Task: estimate the DD-r2SCAN result for interstitial Mo in 4H-SiC in P63mc (spin magnetic moments of 3 and 2 μB in charge states +3 and +2, respectively) (remark: the spin is unsure; such values missed their lab check).
Answer: relaxation energy in charge state +3, from the equilibrium geometry of charge state +2 0.34 eV, mean number of phonons emitted (Huang–Rhys factor) on relaxing in charge state +3 from the charge +2 geometry 5.9, effective phonon energy at charge +3, +3/+2 configuration coordinate 48 meV, relaxation energy in charge state +2, from the equilibrium geometry of charge state +3 0.35 eV, mean number of phonons emitted (Huang–Rhys factor) on relaxing in charge state +2 from the charge +3 geometry 6.0 and effective phonon energy at charge +2, +3/+2 configuration coordinate 50 meV

Q: What does hybrid DFT (HSE06) give for a B-on-Ga substitution complexed with a Ga monovacancy in GaN (spin magnetic moments of 1 and 0 μB in charge states -2 and -3, respectively) (remark: such values missed their lab check)?
A: The relaxation energy in charge state -2, from the equilibrium geometry of charge state -3 is 0.62 eV, the mean number of phonons emitted (Huang–Rhys factor) on relaxing in charge state -2 from the charge -3 geometry is 13, the effective phonon energy at charge -2, -2/-3 configuration coordinate is 43 meV, the relaxation energy in charge state -3, from the equilibrium geometry of charge state -2 is 0.74 eV, the mean number of phonons emitted (Huang–Rhys factor) on relaxing in charge state -3 from the charge -2 geometry is 14 and the effective phonon energy at charge -3, -2/-3 configuration coordinate is 47 meV.

Q: What does HISS give for a Cu-on-Hf substitution in ordered Hf0.5Zr0.5O2 in Pc (net magnetization 3 μB (q = +2), 4 μB (q = +1), metastable geometry for q = +2) (remark: the same atoms are lower as another defect; may be a broken-symmetry spin state; one charge is never the lowest (negative U); the spin is unsure; such values missed their lab check)?
A: The relaxation energy in charge state +2, from the equilibrium geometry of charge state +1 is 1.30 eV, the mean number of phonons emitted (Huang–Rhys factor) on relaxing in charge state +2 from the charge +1 geometry is 40, the effective phonon energy at charge +2, +2/+1 configuration coordinate is 27 meV, the relaxation energy in charge state +1, from the equilibrium geometry of charge state +2 is 1.43 eV, the mean number of phonons emitted (Huang–Rhys factor) on relaxing in charge state +1 from the charge +2 geometry is 42 and the effective phonon energy at charge +1, +2/+1 configuration coordinate is 29 meV.

Task: estimate the hybrid DFT (HSE06) result for substitutional Ga complexed with interstitial C in Si (net magnetization 0 μB (q = +1), 1 μB (q = 0), metastable geometry for q = 0) (remark: it has rearranged away from the named sites; from an extrapolated curve; such values missed their lab check).
Answer: relaxation energy in charge state 0, from the equilibrium geometry of charge state +1 0.35 eV

Q: What does DD-r2SCAN give for interstitial Fe in beta-Si3N4 (spin magnetic moments of 2 and 1 μB in charge states -2 and -3, respectively) (remark: the same atoms are lower as another defect; may be a broken-symmetry spin state; such values missed their lab check)?
A: The relaxation energy in charge state -2, from the equilibrium geometry of charge state -3 is 0.91 eV, the mean number of phonons emitted (Huang–Rhys factor) on relaxing in charge state -2 from the charge -3 geometry is 24, the effective phonon energy at charge -2, -2/-3 configuration coordinate is 31 meV, the relaxation energy in charge state -3, from the equilibrium geometry of charge state -2 is 0.82 eV, the mean number of phonons emitted (Huang–Rhys factor) on relaxing in charge state -3 from the charge -2 geometry is 21 and the effective phonon energy at charge -3, -2/-3 configuration coordinate is 32 meV.

Task: estimate the HISS result for interstitial N in wurtzite ZnO in P63mc (net spin 0 μB at charge +3 and 1 μB at charge +2) (remark: the same atoms are lower as another defect; one charge is never the lowest (negative U); such values missed their lab check).
Answer: relaxation energy in charge state +3, from the equilibrium geometry of charge state +2 1.61 eV, mean number of phonons emitted (Huang–Rhys factor) on relaxing in charge state +3 from the charge +2 geometry 60, effective phonon energy at charge +3, +3/+2 configuration coordinate 25 meV, relaxation energy in charge state +2, from the equilibrium geometry of charge state +3 1.68 eV, mean number of phonons emitted (Huang–Rhys factor) on relaxing in charge state +2 from the charge +3 geometry 63 and effective phonon energy at charge +2, +3/+2 configuration coordinate 24 meV

Q: What does hybrid DFT (HSE06) give for a La-on-Hf substitution complexed with an O monovacancy in monoclinic HfO2 in P21/c (oxygen site having 3 hafnium neighbours, mean distance 2.08 Å, excess of spin-up over spin-down worth 0 μB at charge -1 and 1 μB at charge -2) (remark: such values missed their lab check)?
A: The relaxation energy in charge state -1, from the equilibrium geometry of charge state -2 is 0.81 eV, the mean number of phonons emitted (Huang–Rhys factor) on relaxing in charge state -1 from the charge -2 geometry is 20, the effective phonon energy at charge -1, -1/-2 configuration coordinate is 32 meV and the effective phonon energy at charge -2, -1/-2 configuration coordinate is 31 meV.

Task: estimate the HISS result for a Rh-on-Ga substitution in InGaZnO4 in P2/m (cation-ordered structure, total magnetic moment 0 μB for q = +2 and 1 μB for q = +1) (remark: such values missed their lab check).
Answer: relaxation energy in charge state +2, from the equilibrium geometry of charge state +1 1.18 eV, mean number of phonons emitted (Huang–Rhys factor) on relaxing in charge state +2 from the charge +1 geometry 31, effective phonon energy at charge +2, +2/+1 configuration coordinate 34 meV, relaxation energy in charge state +1, from the equilibrium geometry of charge state +2 1.37 eV, mean number of phonons emitted (Huang–Rhys factor) on relaxing in charge state +1 from the charge +2 geometry 34 and effective phonon energy at charge +1, +2/+1 configuration coordinate 37 meV

Task: estimate the DFT (r2SCAN) result for a Ru-on-Al substitution in α-Al2O3 in R-3c (spin magnetic moments of 1 and 0 μB in charge states 0 and -1, respectively) (remark: such values missed their lab check).
Answer: relaxation energy in charge state 0, from the equilibrium geometry of charge state -1 1.06 eV, mean number of phonons emitted (Huang–Rhys factor) on relaxing in charge state 0 from the charge -1 geometry 13, effective phonon energy at charge 0, 0/-1 configuration coordinate 73 meV, relaxation energy in charge state -1, from the equilibrium geometry of charge state 0 1.04 eV, mean number of phonons emitted (Huang–Rhys factor) on relaxing in charge state -1 from the charge 0 geometry 13 and effective phonon energy at charge -1, 0/-1 configuration coordinate 71 meV

Task: estimate the DFT (r2SCAN) result for a S-on-O substitution in monoclinic ZrO2 in P21/c (on O bonded to 3 Zr at 2.09 Å on average, magnetization 0 μB per cell at charge +6 and 1 μB per cell at charge +5, not the lowest-energy form at charge +6) (remark: it has rearranged away from the named sites; one charge is never the lowest (negative U); an unsure charge correction; from an extrapolated curve; such values missed their lab check).
Answer: relaxation energy in charge state +6, from the equilibrium geometry of charge state +5 2.39 eV

Task: estimate the DD-r2SCAN result for Pt on Si's site in α-quartz SiO2 in P3221 (net spin 1 μB at charge -3 and 0 μB at charge -4) (remark: one charge is never the lowest (negative U); an unsure charge correction; such values missed their lab check).
Answer: relaxation energy in charge state -3, from the equilibrium geometry of charge state -4 1.54 eV and relaxation energy in charge state -4, from the equilibrium geometry of charge state -3 1.44 eV

Task: estimate the HISS result for a Te-on-O substitution in beta-Ga2O3 (oxygen site having 3 gallium neighbours, mean distance 1.91 Å, excess of spin-up over spin-down worth 0 μB at charge +4 and 1 μB at charge +3) (remark: the same atoms are lower as another defect; a lower electronic state was found; one charge is never the lowest (negative U); an unsure charge correction; such values missed their lab check).
Answer: relaxation energy in charge state +4, from the equilibrium geometry of charge state +3 2.20 eV

Task: estimate the HISS result for interstitial B in zinc-blende SiGe in F-43m (an ordered alloy, net spin 0 μB at charge +1 and 1 μB at charge 0, in a metastable form at charge +1) (remark: one charge is never the lowest (negative U); such values missed their lab check).
Answer: relaxation energy in charge state +1, from the equilibrium geometry of charge state 0 0.24 eV, mean number of phonons emitted (Huang–Rhys factor) on relaxing in charge state +1 from the charge 0 geometry 16, effective phonon energy at charge +1, +1/0 configuration coordinate 15 meV, relaxation energy in charge state 0, from the equilibrium geometry of charge state +1 0.08 eV, mean number of phonons emitted (Huang–Rhys factor) on relaxing in charge state 0 from the charge +1 geometry 7.0 and effective phonon energy at charge 0, +1/0 configuration coordinate 12 meV

Q: What does DD-r2SCAN give for a S-on-O substitution in c-In2O3 (spin magnetic moments of 0 and 1 μB in charge states +6 and +5, respectively) (remark: it has rearranged away from the named sites; the same atoms are lower as another defect; a lower electronic state was found; one charge is never the lowest (negative U); an unsure charge correction; from an extrapolated curve; such values missed their lab check)?
A: The relaxation energy in charge state +5, from the equilibrium geometry of charge state +6 is 2.58 eV.

Q: What does DD-r2SCAN give for Zn on La's site in hexagonal La2O3 in P-3m1 (net spin 0 μB at charge -1 and 1 μB at charge -2) (remark: one charge is never the lowest (negative U); such values missed their lab check)?
A: The relaxation energy in charge state -1, from the equilibrium geometry of charge state -2 is 1.68 eV.